1. Zn$_2$PdO$_4$ in No. 91: r²SCAN Zn c-axis RMS displacement at 298 K 0.078 Å, rms vibrational amplitude of zinc in a direction perpendicular to c at 298 K 0.077 Å, Pd c-axis RMS displacement at 298 K 0.054 Å, rms vibrational amplitude of palladium in a direction perpendicular to c at 298 K 0.054 Å, O c-axis RMS displacement at 298 K 0.074 Å, rms vibrational amplitude of oxygen in a direction perpendicular to c at 298 K 0.073 Å
2. anti-Ruddlesden–Popper Ca$_4$Bi$_2$O: r²SCAN+rVV10 Ca c-axis RMS displacement at 298 K 0.127 Å, rms vibrational amplitude of calcium in a direction perpendicular to c at 298 K 0.099 Å, Bi c-axis RMS displacement at 298 K 0.092 Å, rms vibrational amplitude of bismuth in a direction perpendicular to c at 298 K 0.098 Å, O c-axis RMS displacement at 298 K 0.271 Å, rms vibrational amplitude of oxygen in a direction perpendicular to c at 298 K 0.082 Å
3. alpha-mercury(I) molybdate: r²SCAN+rVV10 root mean square displacement (RMSD) of O along the crystallographic a axis at 298 K 0.125 Å, rms vibrational amplitude of O in the b direction at 298 K 0.116 Å, O c-axis RMS displacement at 298 K 0.128 Å
4. K$_5$AuO$_2$I$_2$ in No. 55: r²SCAN+rVV10 root mean square displacement (RMSD) of O along the crystallographic a axis at 298 K 0.118 Å, rms vibrational amplitude of O in the b direction at 298 K 0.113 Å, O c-axis RMS displacement at 298 K 0.125 Å, root mean square displacement (RMSD) of I along the crystallographic a axis at 298 K 0.136 Å, rms vibrational amplitude of I in the b direction at 298 K 0.133 Å, I c-axis RMS displacement at 298 K 0.132 Å
5. Ho$_2$O$_2$(CN$_2$) in No. 164: r²SCAN Ho c-axis RMS displacement at 298 K 0.067 Å, rms vibrational amplitude of holmium in a direction perpendicular to c at 298 K 0.068 Å, C c-axis RMS displacement at 298 K 0.072 Å, rms vibrational amplitude of carbon in a direction perpendicular to c at 298 K 0.088 Å, O c-axis RMS displacement at 298 K 0.078 Å, rms vibrational amplitude of oxygen in a direction perpendicular to c at 298 K 0.077 Å
6. Sr$_2$LaIrO$_6$ in No. 148: r²SCAN Sr c-axis RMS displacement at 298 K 0.113 Å, rms vibrational amplitude of strontium in a direction perpendicular to c at 298 K 0.096 Å, La c-axis RMS displacement at 298 K 0.078 Å, rms vibrational amplitude of lanthanum in a direction perpendicular to c at 298 K 0.072 Å, Ir c-axis RMS displacement at 298 K 0.062 Å, rms vibrational amplitude of iridium in a direction perpendicular to c at 298 K 0.058 Å
7. Rb3MnO3 in P21/c: r²SCAN+U root mean square displacement (RMSD) of Rb along the crystallographic a axis at 298 K 0.132 Å, rms vibrational amplitude of Rb in the b direction at 298 K 0.134 Å, Rb c-axis RMS displacement at 298 K 0.130 Å, root mean square displacement (RMSD) of Mn along the crystallographic a axis at 298 K 0.101 Å, rms vibrational amplitude of Mn in the b direction at 298 K 0.096 Å, Mn c-axis RMS displacement at 298 K 0.099 Å
8. Ca$_3$Mo$_2$O$_7$ in No. 9: r²SCAN+U root mean square displacement (RMSD) of Ca along the crystallographic a axis at 298 K 0.077 Å, rms vibrational amplitude of Ca in the b direction at 298 K 0.086 Å, Ca c-axis RMS displacement at 298 K 0.084 Å, root mean square displacement (RMSD) of Mo along the crystallographic a axis at 298 K 0.060 Å, rms vibrational amplitude of Mo in the b direction at 298 K 0.056 Å, Mo c-axis RMS displacement at 298 K 0.055 Å